SrCr2Sb2 (P-3m1) by HSE06 -> elastic constant C13 29.90 GPa, elastic constant C33 71.69 GPa, elastic constant C44 23.94 GPa, largest spin moment on one atom 4.010 μB, Poisson's ratio (Hill average) 0.304, longitudinal speed of sound in a polycrystal 3.803 km/s